Q: What does PBEsol+D3(BJ) give for Al2In4NSb5 [Pm]?
A: The theoretical energy gap is 0.00 eV.

Task: estimate the r2SCAN result for full-Heusler AlFe2Nb (biaxial ε_∥ = -2%, (110) plane).
Answer: volume per atom 12.3 A^3/atom

Q: What does r2SCAN give for ordered Hf1.5Ti0.5Pd [P4mm]?
A: The volume per atom is 18.5 A^3/atom.

Task: estimate the r2SCAN result for ZnPbTe2 [P-4m2] (lattice fixed to that of HgZnTe2).
Answer: theoretical energy gap 0.26 eV

Task: estimate the LDA result for Sb3AlP3As [Amm2].
Answer: DOS within ~0.4 eV of E_F 0.323 states/eV per atom

Task: estimate the EV93 result for Ba2SbAsO7 [Imma].
Answer: hole effective mass m_h* harmonically averaged over directions 1.498 m_0

Task: estimate the HSE06 result for Cu2La2I [P-6m2] (remark: doubtful: it includes the strain energy of another functional's geometry).
Answer: ΔH_f -0.67 eV atom⁻¹

Task: estimate the MACE-MPA-0 (machine-learned potential) result for MgCd3S3Te [Pmn21].
Answer: bulk modulus 45 GPa

Task: estimate the r2SCAN result for TaNb3Pd8 [C2/m].
Answer: DOS within ~0.4 eV of E_F 0.600 states/eV per atom, highest Γ-point phonon frequency of the simulation cell 219.6 cm^-1 and ΔH_mix relative to TaPd2 (Immm) and NbPd2 (Immm) 0.460 meV atom⁻¹

Q: What does r2SCAN+D3(BJ)-ATM give for InZrSc2 [P4/mmm] (biaxial ε_∥ = +2%, (001) plane)?
A: The DOS within ~0.2 eV of E_F is 0.867 states/eV per atom, the ⟨v_F⟩ is 3.443 10⁵ m/s, the E_strain is 3.609 meV atom⁻¹ and the avg. in-plane stress (+ = tension) is 1.298 GPa.

Q: What does PBEsol+DMFT give for Zn2NiHf [F-43m] (lattice fixed to that of HfPdZn2)?
A: The highest long-lived on-site d-electron moment in the paramagnetic (PM) phase is 0.091 μB, the maximum instantaneous local moment of a d shell is 1.006 μB and the quasiparticle mass renormalization is 1.161.

Q: What does HSE06 give for ZrHfY4P6 [Cmmm]?
A: The longitudinal sound velocity v_l (polycrystalline) is 6.241 km/s, the aggregate shear-wave velocity V_S is 3.754 km/s and the θ_D^el is 449.2 K.